Computed values

transition-state theory with Eckart tunneling on ωB97M-V//ωB97X-D3(BJ) predicts that gas-phase ligand exchange between SiHCl3 and AlCl3 to form SiCl4 and AlHCl2 (remark: not checked against measurements) has a log10 of the reaction probability per collision (100 °C, high-pressure limit) of -17.5, a log10 of the reaction probability per collision (200 °C, high-pressure limit) of -15.0, a log10 of the reaction probability per collision (300 °C, high-pressure limit) of -13.4 and a log10 of the reaction probability per collision (400 °C, high-pressure limit) of -12.2. optB88-vdW//r²SCAN+rVV10 predicts that bis(dimethylamino)dimethylsilane adsorbed on (0001) surface of β-Si3N4 with 6.0 OH and 6.0 NH groups per square nanometre (1.50 nm² cell) (remark: not checked against measurements; the slab has a lower form) has a molecular adsorption energy (negative if bound) of -1.14 eV. PBEsol (partly with r²SCAN force constants) + T-matrix gives As on N's site in BN [F-43m] (neutral) (remark: not checked against measurements) a resonant phonon-scattering frequency of 8.1 THz. RPBE on rescaled r²SCAN geometries gives a free-standing 0.47 nm diameter [111] nanowire of cubic Mo (molybdenum) [#229] (3 atoms per repeat, 300 K, current along the wire) (remark: not checked against measurements; the relaxation wasn't fully converged; functionals differ widely on its moments; another spin state competes) a ballistic conductance (Fermi level shifted by -0.2 eV) of 6.23 G₀, a ballistic conductance (Fermi level shifted by -0.1 eV) of 6.10 G₀, a ballistic conductance (Fermi level shifted by +0.1 eV) of 6.77 G₀ and a ballistic conductance (Fermi level shifted by +0.2 eV) of 6.29 G₀. r²SCAN predicts that an In atom (bonded to 5 O; to 6 O without the defect; 2.45 Å from the defect) at an O vacancy (charge 0; the missing O was bonded to 1 In and 2 Ga; nearest metals Ga at 2.0 Å, In at 2.1 Å, Ga at 2.3 Å, In at 2.4 Å and In at 3.2 Å) in indium gallium oxide (amorphous, 2 In per 1 Ga) (remark: not checked against measurements; a learned potential made the glass; with the core hole its sign may differ) has an initial-state In 1s binding-energy shift (relative to its element's mean in the defect-free film) of -0.07 eV and an initial-state In 1s binding-energy shift (relative to the same atom without the defect) of 0.32 eV. ωB97X-D3(BJ) predicts that gaseous Mo(CO)3(NH3)⁺ (doublet, cation of: amminetricarbonylmolybdenum) has a largest C-Mo-N angle of 172 degrees. r²SCAN+rVV10 predicts that tungsten substituting for molybdenum next to one hydrogen adatom in free-standing monolayer 2H-MoSe2 (remark: the same atoms are lower as another defect; not checked against measurements) has a binding energy (positive if they attract) (between neutral defects) of 0.00 eV. r²SCAN with semicore states predicts that an O atom (bonded to 4 In at 2.07 to 2.32 Å) in amorphous In-Ga-Zn oxide (In:Ga:Zn = 5:1:6) (defect-free, quenched sample 3) (remark: such values missed their lab check; a learned potential made the glass; the sign means little, as η is near 1) has a quadrupole coupling C_Q of ¹⁷O of -1.66 MHz. r²SCAN gives the 12 O atoms (those within 4 Å of the defect) at an O vacancy holding one H (charge +1; as H on metal; the missing O was bonded to 2 In and 1 Zn; nearest metals In at 2.1 Å, In at 2.1 Å, Zn at 2.2 Å, In at 3.2 Å and Zn at 3.2 Å) in In-Ga-Zn oxide (amorphous, 5:1:3 metal atomic ratio) (remark: not checked against measurements; a learned potential made the glass; without the cell's charged background, about 0.2 eV higher per unit of positive charge) a mean initial-state O 1s binding-energy shift (relative to the same atoms without the defect) of 0.07 eV. harmonic transition-state theory on rev-vdW-DF2 gives the reaction Ni(tmeda)(C2H5)Cl* → Ni(tmeda)Cl* + C2H5* on Al/Ni-terminated NiAl(110) (tmeda: tetramethylethylenediamine) (remark: this method missed its lab check on barriers) a log10 of the forward rate constant in s⁻¹ (200 °C) of 3.7, a log10 of the forward rate constant in s⁻¹ (300 °C) of 5.3, a log10 of the forward rate constant in s⁻¹ (400 °C) of 6.4 and a log10 of the backward rate constant in s⁻¹ (300 °C, per site at unit coverages) of -2.6. scalar-relativistic r²SCAN gives an isolated system of one neutral boron atom and one neutral gold atom (lowest electronic state found) a highest occupied orbital energy (0.5 Å apart) of -4.89 eV, a highest occupied orbital energy (0.6 Å apart) of -4.88 eV, a highest occupied orbital energy (0.7 Å apart) of -3.73 eV, a highest occupied orbital energy (0.8 Å apart) of -4.69 eV, a highest occupied orbital energy (0.9 Å apart) of -4.73 eV and a highest occupied orbital energy (1 Å apart) of -4.84 eV. transition-state theory on optB88-vdW//r²SCAN+rVV10 gives the reaction [C6H6N]* + Mo(NMe2)4 → NMe2* + [C6H6N]Mo(NMe2)3 (Mo(NMe2)4 = tetrakis(dimethylamido)molybdenum) at a full inhibitor layer of aniline (bound by aniline → C6H6N* + ½ H2; 4.5 per nm²) on clean (100) surface of TiN (1.78 nm² cell, gas at 10 Pa) (remark: not checked against measurements; from a constrained structure, not a true saddle; its electronic state is in doubt; the final products' energy is unknown; with estimated vibrations) a log10 of the net rate per site in s⁻¹, ignoring competing reactions (150 °C) of -50.7, a log10 of the net rate per site in s⁻¹, ignoring competing reactions (250 °C) of -42.3 and a log10 of the net rate per site in s⁻¹, ignoring competing reactions (350 °C) of -36.6.